Computed values

1. Na4BaO3 (P3m1): DFT (PBEsol) net magnetization 0.0 Bohr magnetons per atom
2. RaAcI5 (P21/m, #11): r2SCAN+rVV10 formation energy -1.9 eV/atom